Computed values

the Pb₆S₅Se(101̄0) surface in #164 (film thickness 7.4 Å) was studied in DFT-PBEsol, where its computed energy gap equals 0.95 eV.
Within PET-MAD-S 1.6 (machine-learned potential), B on the Si site (B_Si) (next to 4 Si) in GeSi₂ in #156 (1 of 36 replaced) is found to have a substitution energy E_sub of 0.47 eV.
The (010) surface of HfZrO4 in P21/m (5.4 Å film) was studied in SevenNet-l3i5 (machine-learned potential), where its specific surface energy equals 1.48 J m-2.
A (001) film of AuGa (about 10 Å thick) was studied in DFT-PBE, where its electronic density of states near the Fermi level (within about 0.2 eV) equals 0.473 states/eV per atom.
Within DFT-PBEsol, the (0001) surface of C40 VSi2 in P6422 (12.6 Å film) is found to have a work function φ of 4.19 eV. Experimentally, VSi2 (P6222) has a work function of 3.2 eV (298 K).
Within HSE06@PBE, the zinc-blende BeS(1 1 0) surface (film thickness 10.3 Å) is found to have an electron affinity (EA) of 3.17 eV.
Within DFT (r2SCAN), NbCrO₄ in #119 is found to have a net magnetic moment μ of 0.50 Bohr magnetons per atom.
Within PET-OMat-S (machine-learned potential), C14 Al₂Hf is found to have a mean atomic volume of 17.3 Å^3/atom.
Ta₃HfSe₅O₃ in #25 was studied in DFT (r2SCAN), where its computed energy gap equals 0.00 eV.
Within GFN1-xTB (tight binding), Si₃Ge in #115 is found to have a mean atomic volume of 22.6 Å^3/atom.
Within DFT (LDA), a 2D sheet of MoSeTe in #164 (N = 2 layers) is found to have an electron affinity (EA) of 3.83 eV.
SiGe in Cmc21 was studied in PET-MAD-S 1.6 (machine-learned potential), where its mean atomic volume equals 21.4 Å^3/atom.
A 2D sheet of VTiTe₄ in #10 (1 ML) was studied in DFT (LDA), where its net magnetic moment μ equals 0.17 Bohr magnetons per atom.
Within DFT-PBEsol, the (111) surface of Mo in Im-3m (9.9 Å film) is found to have an electronic density of states near the Fermi level (within about 0.2 eV) of 0.736 states/eV per atom.
CrS₂ in #122 was studied in DFT-PBE, where its E_form equals -0.38 eV per atom.
Within DFT (r2SCAN), a 2D sheet of Sn₃HfSe₈ is found to have an electron affinity (EA) of 5.72 eV.